{"compound": "YScO2(O2)", "space_group": "C2/m", "system": "NM calculation", "method": "r²SCAN", "average volume per atom [Å³/atom]": 12}
{"compound": "W4B6O15", "space_group": "R3", "method": "r²SCAN+U", "mass per unit volume [g/cm^3]": 5.83, "signed distance to the hull of all other phases (positive above) [meV/atom]": 84}
{"compound": "Co7Ge", "space_group": "Im-3m", "method": "r²SCAN", "modulus of rigidity [GPa]": 91}
{"compound": "MgNb2Si", "space_group": "Pbcm", "method": "r²SCAN", "net magnetization [μB/atom]": 0.0}
{"compound": "MnGe2O4(AsO4)", "space_group": "P1", "method": "HSE", "calculated lowest direct bandgap [eV]": 4.05, "mass per unit volume [g/cm^3]": 3.56, "signed distance to the hull of all other phases (positive above) [meV/atom]": 97}
{"compound": "SrIr2O5", "space_group": "P-1", "method": "r²SCAN+rVV10", "calculated lowest direct bandgap [eV]": 0.33}
{"compound": "Ni4Pd5", "space_group": "I4/mmm", "method": "r²SCAN", "maximum atomic magnetic moment μ_max [Bohr magnetons]": 0.99, "saturation magnetic polarisation J_s [T]": 0.49, "abs(P(E_F)) [%]": 80, "ferromagnetic stabilization energy relative to the lowest competing magnetic order [meV per magnetic atom]": 62}
{"compound": "Mg2Pd2InSb3", "space_group": "P63mc", "method": "r²SCAN+rVV10", "mass per unit volume [g/cm^3]": 6.79, "E_coh [eV per atom]": 3.45, "N(E_F) [per eV per atom]": 0.401}